First-principles data

Within rev-vdW-DF2, NH2 on Ru(0001) with 2.0 preadsorbed CH2CHCHCH2 per nm² (1.02 nm² of surface per periodic cell) is found to have a d_min(N–Ru), adsorbate N to surface Ru of 2.12 Å and a longest N-H bond length in the adsorbate of 1.03 Å.
Within r2SCAN+rVV10, NMe3 adsorbed on bare RuAl(110) (molecular adsorption, coverage 1.00 nm⁻²) is found to have a d_min(N_ads-Ru_surf) of 2.34 Å and a largest change in C-N bond length on adsorption of 0.030 Å.
imidazole adsorbed on bare RuO2(110) (molecular adsorption, coverage 0.85 nm⁻²) was studied in rev-vdW-DF2, where its d_min(N_ads-Ru_surf) equals 2.10 Å.
Within rev-vdW-DF2, NH3/RuSi(110) (CsCl-type, Ru/Si-terminated) is found to have a d_min(N–Ru), adsorbate N to surface Ru of 2.23 Å and a r(N–H) within the adsorbate of 1.02 Å.